Calculated properties

Q: What does r²SCAN+U shifted to the HSE06 gap give for monoclinic CeCr2O8Rb (space group C2/m)?
A: The n(0) is 1.94, the ε_inf is 3.76, the index of refraction n for 589 nm light is 2.00, the double refraction at long wavelengths is 0.212, the birefringence at 589 nm is 0.393 and the direct absorption edge (α = 1 μm⁻¹) is 1.80 eV.

Task: estimate the r²SCAN result for hexagonal AuCa2Sn2Zn (space group P-6m2).
Answer: magnitude of e²qQ/h at the Au site 420 MHz and highest ν_NQR(Au) 210 MHz

Task: estimate the r²SCAN result for hexagonal B4Ir3Zr (space group P63/m).
Answer: Ir-site Vzz 10.3 ×10²¹ V/m² and EFG asymmetry parameter η at the Ir site 0.47

Task: estimate the r²SCAN + SOC result for rhombohedral CaNi9Sr2 (space group R-3m).
Answer: MAE per unit volume 0.18 MJ/m³, magnetic anisotropy energy (MAE) 0.025 meV per magnetic atom, μ₀H_a 2.2 T, magnetic hardness parameter 2.34 and theoretical maximum energy product 8 kJ/m³

Task: estimate the r²SCAN+rVV10 result for hexagonal Ca2P3Sr3 (space group P63/mcm).
Answer: energy above the hull (EAH) 31 meV atom⁻¹ and crystal binding energy relative to isolated atoms 3.83 eV per atom

Task: estimate the r²SCAN+rVV10 result for orthorhombic CdCu2GeSe2Te2 (space group Fmm2).
Answer: root-mean-square displacement of Cu along one axis at 298 K 0.138 angstrom, root-mean-square displacement of Cd along one axis at 298 K 0.137 angstrom, root-mean-square displacement of Ge along one axis at 298 K 0.101 angstrom, root-mean-square displacement of Te along one axis at 298 K 0.110 angstrom and root-mean-square displacement of Se along one axis at 298 K 0.109 angstrom

Q: What does r²SCAN + SOC give for FeSn2 (space group Fddd)?
A: The MAE per unit volume is 0.17 MJ/m³, the magnetic anisotropy energy (MAE) is 0.063 meV per magnetic atom and the μ₀H_a is 0.93 T.

Task: estimate the r²SCAN result for Hf2IrSi2 (space group Immm).
Answer: magnitude of e²qQ/h at the Ir site 218 MHz, highest ν_NQR(Ir) 109 MHz, Si-site Vzz 2.50 ×10²¹ V/m² and EFG asymmetry parameter η at the Si site 0.46

Q: What does r²SCAN give for monoclinic La8Pd2Ru (space group C2/m)?
A: The magnitude of e²qQ/h at the Pd site is 141 MHz and the highest ν_NQR(Pd) is 41.8 MHz.

Task: estimate the r²SCAN + SOC result for monoclinic Ag4MnS8Y3 (space group C2/m).
Answer: orbital magnetic moment of manganese with spins along [1 0 0.86] -0.001 μB and orbital magnetic moment of manganese with spins along [0.03 0 1] 0.004 μB

Q: What does r²SCAN+rVV10 give for monoclinic AuCs3Se (space group P21/m)?
A: The Au-site Vzz is -26.5 ×10²¹ V/m², the EFG asymmetry parameter η at the Au site is 0.77, the magnitude of e²qQ/h at the Au site is 350 MHz and the highest ν_NQR(Au) is 191 MHz.

Task: estimate the r²SCAN result for monoclinic Nb2O8ZnZr (space group P2).
Answer: hole polaron effective mass 11 mₑ

Q: What does r²SCAN+rVV10 give for Te2Se (space group P63mc)?
A: The square root of the c-axis mean-square displacement (MSD) of Te at 298 K is 0.168 angstrom, the root-mean-square displacement of tellurium perpendicular to the c axis at 298 K is 0.113 angstrom, the square root of the c-axis mean-square displacement (MSD) of Se at 298 K is 0.149 angstrom and the root-mean-square displacement of selenium perpendicular to the c axis at 298 K is 0.120 angstrom.

When As3Co (Im-3) is measured, the band gap is 0.25 eV (skutterudite, approximate).
Task: estimate the G0W0 from r²SCAN, plus r²SCAN's shift by spin-orbit coupling result for skutterudite As3Co (on the r2SCAN structure).
Answer: theoretical direct gap Eg^dir 0.33 eV

Q: What does r²SCAN + SOC give for holes in the valence band of hexagonal C6CoN6Y (space group P63/mmc) (remark: The holes are so heavy that they may hop rather than move in bands, which the calculation assumes)?
A: The largest ratio of power factor to scattering time at 300 K is 8.4 ×10¹⁰ W/(m K² s), the largest ratio of power factor to scattering time at 600 K is 10 ×10¹⁰ W/(m K² s) and the largest ratio of power factor to scattering time at 900 K is 11 ×10¹⁰ W/(m K² s).

Q: What does r²SCAN + SOC give for monoclinic MnTe3Zr (space group P21/m)?
A: The orbital magnetic moment of manganese with spins along [0.16 0 1] is 0.034 μB and the Mn orbital moment for magnetization along the b axis is 0.027 μB.

Task: estimate the HSE06 result for Rb2LaOsO6 (space group Fm-3m).
Answer: theoretical band-gap energy 0.8 eV

Task: estimate the r²SCAN result for the Mössbauer hyperfine parameters of 197Au in tetragonal AuCuTiZr (space group P4mm).
Answer: QS(Au) -1.75 mm/s, Au-site Vzz -16.5 ×10²¹ V/m² and EFG asymmetry parameter η at the Au site 0.00

Task: estimate the HSE06 result for cubic ILi.
Answer: highest phonon frequency as q → 0 including the nonanalytic term 275 cm^-1 and ωLO(q → 0) 275 cm^-1

Task: estimate the r²SCAN result for the Mössbauer hyperfine parameters of 197Au in monoclinic AuBiCa4 (space group P21/m).
Answer: QS(Au) -2.53 mm/s, Au-site Vzz -23.2 ×10²¹ V/m² and EFG asymmetry parameter η at the Au site 0.38

Q: What does HSE06 + SOC give for conduction electrons in cubic F6HfMg (space group Fm-3m)?
A: The Seebeck coefficient (1e+18 cm⁻³ doping, 600 K) is -560 μV K⁻¹, the Seebeck coefficient (1e+19 cm⁻³ doping, 600 K) is -365 μV K⁻¹, the Seebeck coefficient (1e+20 cm⁻³ doping, 600 K) is -190 μV K⁻¹ and the Seebeck coefficient (1e+21 cm⁻³ doping, 600 K) is -110 μV K⁻¹.

Q: What does r²SCAN give for phase III Na2O4S?
A: The root-mean-square displacement of sodium atoms along a at 298 K is 0.175 angstrom, the rms displacement u_rms of Na along [010] at T = 298 K is 0.120 angstrom, the square root of the c-axis mean-square displacement (MSD) of Na at 298 K is 0.123 angstrom, the root-mean-square displacement of sulfur atoms along a at 298 K is 0.088 angstrom, the rms displacement u_rms of S along [010] at T = 298 K is 0.091 angstrom and the square root of the c-axis mean-square displacement (MSD) of S at 298 K is 0.094 angstrom.

Task: estimate the r²SCAN+rVV10 with HSE06 band edges result for the NiTe2–ML Bi2Te3 interface (remark: this method failed a lab check: a barrier's change between two contacts, against spectra).
Answer: n-type Schottky barrier height -0.579 eV and p-type Schottky barrier height 1.017 eV

Task: estimate the r²SCAN result for the InGaAs2/a-Al0.6Sc0.4O1.5 interface (remark: a learned potential made the glass; this method failed its lab check).
Answer: density ρ of the insulating film 3.272 g cm⁻³ and optical dielectric constant of the insulator 3.285